Calculated properties

With MACE-MPA-0 (machine-learned potential), we obtain for Cd1 Pb2 Se4 Sn1 (space group P2/m) a compression modulus of 46 GPa.